Simulation summary

r2SCAN+D3(BJ) run on C6H9N5Pd (P-1), at 4 GPa finished: longest center-to-vertex distance in the H coordination polyhedron = 1.090 Å, change in cell volume = -13.69 %
r2SCAN+D3(BJ) run on C10H8 (P2_1/c) finished: longest center-to-vertex distance in the H coordination polyhedron = 1.084 Å
r2SCAN+D3(BJ) run on C9H8INO2S (P-1), under 6 GPa pressure finished: longest center-to-vertex distance in the H coordination polyhedron = 1.089 Å, change in cell volume = -20.80 %
r2SCAN+D3(BJ) run on C22H4F8O2 (P-1), at 2 GPa finished: longest center-to-vertex distance in the H coordination polyhedron = 1.082 Å
HSE06+D3 run on C2H4N2O2 (P2_1/c), under 1.5 GPa pressure finished: longest center-to-vertex distance in the H coordination polyhedron = 1.092 Å, change in cell volume = -6.621 %
r2SCAN+D3(BJ) run on C4H5N3O2 (P1), at 4 GPa finished: longest center-to-vertex distance in the H coordination polyhedron = 1.085 Å, change in cell volume = -14.70 %
r2SCAN+D3(BJ) run on CH8N4O4S (P-1), under 1.5 GPa pressure finished: longest center-to-vertex distance in the H coordination polyhedron = 1.049 Å, change in cell volume = -7.263 %
HSE06+D3 run on C8H6S2 (P2_1/c), ε_[001] = +0.75%, uniaxial finished: longest center-to-vertex distance in the H coordination polyhedron = 1.082 Å, ⟨ε⊥⟩ = -0.345 %
HSE06+D3 run on C6H2F4O2 (P2_1/c), under 1.5 GPa pressure finished: longest center-to-vertex distance in the H coordination polyhedron = 0.986 Å, change in cell volume = -8.034 %
r2SCAN+D3(BJ) run on C7H8Se (P21), at 0.5 GPa finished: longest center-to-vertex distance in the H coordination polyhedron = 1.474 Å, change in cell volume = -4.632 %
rVV10 run on C6H16O14 (P-1) finished: longest center-to-vertex distance in the H coordination polyhedron = 1.016 Å
r2SCAN+D3(BJ) run on C10H8N2S (P-1), under 4.5 GPa pressure finished: longest center-to-vertex distance in the H coordination polyhedron = 1.085 Å, change in cell volume = -17.20 %
HSE06+D3 run on C4H4N8 (P21/c), at 1.5 GPa finished: longest center-to-vertex distance in the H coordination polyhedron = 1.076 Å, change in cell volume = -8.394 %
HSE06+D3 run on C12H14Cl2N2O8 (P-1), under 3 GPa pressure finished: longest center-to-vertex distance in the H coordination polyhedron = 1.085 Å, change in cell volume = -12.50 %
rVV10 run on C25H20BrNO3 (P1) finished: longest center-to-vertex distance in the H coordination polyhedron = 1.103 Å
r2SCAN+D3(BJ) run on C6H13ClN2 (Cmc2_1), under 3 GPa pressure finished: longest center-to-vertex distance in the H coordination polyhedron = 1.088 Å, change in cell volume = -13.32 %